Simulation summary

Calculations on AgCuCrF<sub>6</sub> [C2/c] with r2SCAN+U yield a square root of the per-axis mean-square displacement (MSD) of Ag at 298 K of 0.128 angstrom, a square root of the per-axis mean-square displacement (MSD) of Cu at 298 K of 0.118 angstrom, a square root of the per-axis mean-square displacement (MSD) of Cr at 298 K of 0.109 angstrom and a square root of the per-axis mean-square displacement (MSD) of F at 298 K of 0.143 angstrom.
Calculations on zinc-blende InP [F-43m] with r2SCAN+rVV10 yield a square root of the per-axis mean-square displacement (MSD) of In at 298 K of 0.101 angstrom and a square root of the per-axis mean-square displacement (MSD) of P at 298 K of 0.094 angstrom.
Calculations on CsNbF<sub>6</sub> [R-3] with DFT-r2SCAN yield a square root of the per-axis mean-square displacement (MSD) of Cs at 298 K of 0.192 angstrom, a square root of the per-axis mean-square displacement (MSD) of Nb at 298 K of 0.173 angstrom and a square root of the per-axis mean-square displacement (MSD) of F at 298 K of 0.226 angstrom.
Calculations on CaMg<sub>2</sub>CrN<sub>4</sub> [Pmn2<sub>1</sub>] with DFT-r2SCAN yield a square root of the per-axis mean-square displacement (MSD) of Ca at 298 K of 0.092 angstrom, a square root of the per-axis mean-square displacement (MSD) of Mg at 298 K of 0.084 angstrom, a square root of the per-axis mean-square displacement (MSD) of Cr at 298 K of 0.063 angstrom and a square root of the per-axis mean-square displacement (MSD) of N at 298 K of 0.086 angstrom.
With DFT-r2SCAN, we obtain for Ba<sub>2</sub>Bi<sub>2</sub>Si<sub>4</sub>O<sub>13</sub> [C2/c] a square root of the per-axis mean-square displacement (MSD) of Ba at 298 K of 0.094 angstrom, a square root of the per-axis mean-square displacement (MSD) of Bi at 298 K of 0.081 angstrom, a square root of the per-axis mean-square displacement (MSD) of Si at 298 K of 0.077 angstrom and a square root of the per-axis mean-square displacement (MSD) of O at 298 K of 0.104 angstrom.
Calculations on NdBi<sub>2</sub>O<sub>4</sub>I [P4/mmm] with DFT-r2SCAN yield a square root of the per-axis mean-square displacement (MSD) of Nd at 298 K of 0.078 angstrom, a square root of the per-axis mean-square displacement (MSD) of Bi at 298 K of 0.079 angstrom, a square root of the per-axis mean-square displacement (MSD) of O at 298 K of 0.087 angstrom and a square root of the per-axis mean-square displacement (MSD) of I at 298 K of 0.120 angstrom.
With DFT-r2SCAN, we obtain for La<sub>3</sub>Y<sub>13</sub>O<sub>24</sub> [C2] a square root of the per-axis mean-square displacement (MSD) of La at 298 K of 0.066 angstrom, a square root of the per-axis mean-square displacement (MSD) of Y at 298 K of 0.065 angstrom and a square root of the per-axis mean-square displacement (MSD) of O at 298 K of 0.078 angstrom.
Calculations on RbNd2CuS4 [Cmcm] with DFT-r2SCAN yield a square root of the per-axis mean-square displacement (MSD) of Rb at 298 K of 0.128 angstrom, a square root of the per-axis mean-square displacement (MSD) of Nd at 298 K of 0.088 angstrom, a square root of the per-axis mean-square displacement (MSD) of Cu at 298 K of 0.120 angstrom and a square root of the per-axis mean-square displacement (MSD) of S at 298 K of 0.097 angstrom.
Calculations on Cs2Se3 [Cmc21] with r2SCAN+rVV10 yield a square root of the per-axis mean-square displacement (MSD) of Cs at 298 K of 0.172 angstrom and a square root of the per-axis mean-square displacement (MSD) of Se at 298 K of 0.167 angstrom.
With r2SCAN+rVV10, we obtain for YIn<sub>2</sub>AlS<sub>6</sub> [C2/c] a square root of the per-axis mean-square displacement (MSD) of Y at 298 K of 0.123 angstrom, a square root of the per-axis mean-square displacement (MSD) of In at 298 K of 0.117 angstrom, a square root of the per-axis mean-square displacement (MSD) of Al at 298 K of 0.105 angstrom and a square root of the per-axis mean-square displacement (MSD) of S at 298 K of 0.113 angstrom.
Calculations on AgHg<sub>2</sub>PO<sub>4</sub> [Pbam] with DFT-r2SCAN yield a square root of the per-axis mean-square displacement (MSD) of Ag at 298 K of 0.132 angstrom, a square root of the per-axis mean-square displacement (MSD) of Hg at 298 K of 0.125 angstrom, a square root of the per-axis mean-square displacement (MSD) of P at 298 K of 0.086 angstrom and a square root of the per-axis mean-square displacement (MSD) of O at 298 K of 0.115 angstrom.
With DFT-r2SCAN, we obtain for TaAs<sub>2</sub> [C2/m] a square root of the per-axis mean-square displacement (MSD) of Ta at 298 K of 0.052 angstrom and a square root of the per-axis mean-square displacement (MSD) of As at 298 K of 0.063 angstrom.
Calculations on AgZn2AlTe4 [I-42m] with r2SCAN+rVV10 yield a square root of the per-axis mean-square displacement (MSD) of Ag at 298 K of 0.152 angstrom, a square root of the per-axis mean-square displacement (MSD) of Zn at 298 K of 0.130 angstrom, a square root of the per-axis mean-square displacement (MSD) of Al at 298 K of 0.112 angstrom and a square root of the per-axis mean-square displacement (MSD) of Te at 298 K of 0.112 angstrom.
With DFT-r2SCAN, we obtain for beta-Si<sub>3</sub>N<sub>4</sub> a square root of the per-axis mean-square displacement (MSD) of Si at 298 K of 0.050 angstrom and a square root of the per-axis mean-square displacement (MSD) of N at 298 K of 0.060 angstrom.
With DFT-r2SCAN, we obtain for Zr<sub>2</sub>Ga [I4/mcm] a square root of the per-axis mean-square displacement (MSD) of Zr at 298 K of 0.076 angstrom and a square root of the per-axis mean-square displacement (MSD) of Ga at 298 K of 0.077 angstrom.
Calculations on Mn<sub>2</sub>VSe<sub>6</sub> [C2/m] with r2SCAN+rVV10 yield a square root of the per-axis mean-square displacement (MSD) of Mn at 298 K of 0.100 angstrom, a square root of the per-axis mean-square displacement (MSD) of V at 298 K of 0.116 angstrom and a square root of the per-axis mean-square displacement (MSD) of Se at 298 K of 0.103 angstrom.
Calculations on SrMg<sub>2</sub>S<sub>3</sub> [P-3m1] with DFT-r2SCAN yield a square root of the per-axis mean-square displacement (MSD) of Sr at 298 K of 0.087 angstrom, a square root of the per-axis mean-square displacement (MSD) of Mg at 298 K of 0.104 angstrom and a square root of the per-axis mean-square displacement (MSD) of S at 298 K of 0.087 angstrom.
Calculations on SrMg<sub>2</sub>BiSb [P3m1] with r2SCAN+rVV10 yield a square root of the per-axis mean-square displacement (MSD) of Sr at 298 K of 0.109 angstrom, a square root of the per-axis mean-square displacement (MSD) of Mg at 298 K of 0.113 angstrom, a square root of the per-axis mean-square displacement (MSD) of Bi at 298 K of 0.101 angstrom and a square root of the per-axis mean-square displacement (MSD) of Sb at 298 K of 0.098 angstrom.
With r2SCAN+rVV10, we obtain for RbEuSiS<sub>4</sub> [P2<sub>1</sub>2<sub>1</sub>2<sub>1</sub>] a square root of the per-axis mean-square displacement (MSD) of Rb at 298 K of 0.165 angstrom, a square root of the per-axis mean-square displacement (MSD) of Eu at 298 K of 0.110 angstrom, a square root of the per-axis mean-square displacement (MSD) of Si at 298 K of 0.106 angstrom and a square root of the per-axis mean-square displacement (MSD) of S at 298 K of 0.120 angstrom.
Calculations on CdAlSbTe [R3m] with r2SCAN+rVV10 yield a square root of the per-axis mean-square displacement (MSD) of Cd at 298 K of 0.146 angstrom, a square root of the per-axis mean-square displacement (MSD) of Al at 298 K of 0.113 angstrom, a square root of the per-axis mean-square displacement (MSD) of Sb at 298 K of 0.108 angstrom and a square root of the per-axis mean-square displacement (MSD) of Te at 298 K of 0.123 angstrom.
Calculations on ZrTe<sub>4</sub> [P4/mcc] with r2SCAN+rVV10 yield a square root of the per-axis mean-square displacement (MSD) of Zr at 298 K of 0.091 angstrom and a square root of the per-axis mean-square displacement (MSD) of Te at 298 K of 0.099 angstrom.
Calculations on rock-salt CaS [Fm-3m] with DFT-r2SCAN yield a square root of the per-axis mean-square displacement (MSD) of Ca at 298 K of 0.089 angstrom and a square root of the per-axis mean-square displacement (MSD) of S at 298 K of 0.086 angstrom.
Calculations on Ba<sub>2</sub>Pd(PO<sub>4</sub>)<sub>2</sub> [C2/m] with DFT-r2SCAN yield a square root of the per-axis mean-square displacement (MSD) of Ba at 298 K of 0.092 angstrom, a square root of the per-axis mean-square displacement (MSD) of Pd at 298 K of 0.080 angstrom, a square root of the per-axis mean-square displacement (MSD) of P at 298 K of 0.081 angstrom and a square root of the per-axis mean-square displacement (MSD) of O at 298 K of 0.105 angstrom.
Calculations on IrPTe [P2<sub>1</sub>3] with DFT-r2SCAN yield a square root of the per-axis mean-square displacement (MSD) of Ir at 298 K of 0.050 angstrom, a square root of the per-axis mean-square displacement (MSD) of P at 298 K of 0.058 angstrom and a square root of the per-axis mean-square displacement (MSD) of Te at 298 K of 0.054 angstrom.